Simulation summary

According to r2SCAN+rVV10, titanium at the coincidence interface joining Cu(111) to a graphene bilayer (lowest-energy site, 1 solute per 0.66 nm², 12:13 surface-cell match, 16.1° rotation, graphene strained -1.5% and -1.5%) (remark: an idealized interface, with no sites tried inside the graphene) has a shortest Ti–C interatomic distance involving the solute of 2.54 Å, a shortest Ti–Cu interatomic distance involving the solute of 2.66 Å, a Ti solute charge from Bader analysis of 1.33 e, a Hirshfeld spin moment of the Ti solute of 0.93 Bohr magnetons and a Voronoi atomic volume of segregated Ti of 14.1 Å³.